Calculated properties

Calculations on reacted SiH3(NiPr2) (split into C6H16NSi (on Ga and N) and H (on Ga)) on clean GaN(101̄0) (surface concentration Γ = 1.01 nm⁻²) with r²SCAN on r²SCAN+rVV10 geometries (remark: other products may be lower) yield an adsorption-induced vacuum level shift ΔE_vac (relative to the surface without adsorbate) of -1.16 eV.

With r²SCAN on r²SCAN+rVV10 geometries, we obtain for intact adsorbed Hf(NMe2)4 on fluorinated monoclinic HfO2(001), with 7.6 bridging F per nm² (coverage 0.95 per nm²) (remark: one of several forms of this termination; the surface is metastable, as it has a lower form) an adsorption-induced vacuum level shift ΔE_vac (relative to the surface without adsorbate) of -1.17 eV.

With r²SCAN on r²SCAN+rVV10 geometries, we obtain for the adsorbed product of the step H2O → OH* + H* (H2O dissociates at a bond to H) on clean GaAs(110) (surface concentration Γ = 0.74 nm⁻²) (remark: the product may have lower forms) an adsorption-induced vacuum level shift ΔE_vac (relative to the surface without adsorbate) of 0.21 eV.

Calculations on intact adsorbed tricarbonyl(1,3-cyclohexadiene)ruthenium on amorphous Al₂O₃ surface with OH at an areal density of 7.2 nm⁻² (surface concentration Γ = 0.90 nm⁻²) with r²SCAN on r²SCAN+rVV10 geometries (remark: one small patch, and a learned potential made the glass; the surface is metastable, as it has a lower form) yield an adsorption-induced vacuum level shift ΔE_vac (relative to the surface without adsorbate) of -0.45 eV.

Calculations on intact adsorbed InMe3 on hydroxylated monoclinic ZrO2(-111), with 4.5 bridging OH per nm² (coverage 0.75 per nm²) with r²SCAN on r²SCAN+rVV10 geometries (remark: a bond of the surface opens) yield an adsorption-induced vacuum level shift ΔE_vac (relative to the surface without adsorbate) of 0.29 eV.

Calculations on the adsorbed product of the step Ge-H* + ZnEt2 → Ge-ZnEt* + C2H6 on Ge(100)-(2×1), with one H on each dimer atom (coverage 0.78 per nm²) with r²SCAN on r²SCAN+rVV10 geometries (remark: the product may have lower forms) yield an adsorption-induced vacuum level shift ΔE_vac (relative to the surface without adsorbate) of -0.20 eV.

With r²SCAN on r²SCAN+rVV10 geometries, we obtain for reacted PCl3 (split into Cl2P (on Si) and Cl (on Si)) on Si(100)-(2×1), with one OH and one H on each dimer, and every OH on the same side of the row (coverage 0.85 per nm²) (remark: the surface is metastable, as it has a lower form; other products may be lower) an adsorption-induced vacuum level shift ΔE_vac (relative to the surface without adsorbate) of 0.44 eV.

With r²SCAN on r²SCAN+rVV10 geometries, we obtain for intact adsorbed W(NtBu)2(NMe2)2 on β-Si₃N₄(0001) termination carrying 6.0 NH₂ + 6.0 NH per nm² (surface concentration Γ = 0.67 nm⁻²) an adsorption-induced vacuum level shift ΔE_vac (relative to the surface without adsorbate) of -0.06 eV.

Calculations on intact adsorbed AlMe3 on clean anatase TiO₂(101) (surface concentration Γ = 0.86 nm⁻²) with r²SCAN on r²SCAN+rVV10 geometries yield an adsorption-induced vacuum level shift ΔE_vac (relative to the surface without adsorbate) of 0.15 eV.

Calculations on intact adsorbed EtSH on bare w-ZnO(101̄0) (surface concentration Γ = 0.75 nm⁻²) with r²SCAN on r²SCAN+rVV10 geometries (remark: at best metastable, as a reacted form is lower) yield an adsorption-induced vacuum level shift ΔE_vac (relative to the surface without adsorbate) of -0.78 eV.

With r²SCAN on r²SCAN+rVV10 geometries, we obtain for intact adsorbed Zr(NMe2)4 on α-cristobalite SiO₂ (101) with silanol number αOH = 4.9 nm⁻² (single silanols) (surface concentration Γ = 0.61 nm⁻²) (remark: at best metastable, as a reacted form is lower) an adsorption-induced vacuum level shift ΔE_vac (relative to the surface without adsorbate) of -0.92 eV.

Calculations on reacted TaCl5 (split into Cl4Ta (on Ga and O) and Cl (on Ga)) on pristine β-Ga₂O₃(010) (surface concentration Γ = 0.73 nm⁻²) with r²SCAN on r²SCAN+rVV10 geometries (remark: the surface is metastable, as it has a lower form; other products may be lower) yield an adsorption-induced vacuum level shift ΔE_vac (relative to the surface without adsorbate) of 0.21 eV.

With r²SCAN on r²SCAN+rVV10 geometries, we obtain for reacted dicobalt hexacarbonyl tert-butylacetylene (rearranged) on bare AlN(10-10) (coverage 0.59 per nm²) (remark: other products may be lower) an adsorption-induced vacuum level shift ΔE_vac (relative to the surface without adsorbate) of -0.47 eV.